DFT (r2SCAN) gives a (120)-oriented surface of Sr4V4O11 (Pm) a surface energy per unit area of 1.04 J/m².